PET-MAD-S 1.6 (machine-learned potential) gives orthorhombic ordered Sn$_{0.5}$Si$_{0.5}$O$_2$ (Cmmm) ((001) plane strained biaxially by -0.5%) (remark: without LO-TO splitting) a top zone-centre optical mode of 862 cm-1.

In the lab, PbSe (Fm-3m) shows a zone-centre TO phonon of 5.4 meV (far-infrared reflection). DFT-LDA gives rock-salt lead selenide (remark: without LO-TO splitting) a top zone-centre optical mode of 47 cm-1.

HSE06@PBE predicts that trigonal ordered W$_{0.5}$Mo$_{0.5}$SeTe (P3m1) has a calculated E$_{gap}$ of 0.98 eV.

DFT (PBEsol) predicts that monoclinic GeSi$_2$N$_4$ (Pm) (+0.8% [100] uniaxial strain) has an a-axis length of 7.825 Å, a b of 2.964 Å, a c-axis length of 7.759 Å, a ρ$_{calc}$ of 3.942 g/cm3, a mean NN distance of 1.756 Å and a shortest center-to-vertex distance in the N coordination polyhedron of 1.722 Å.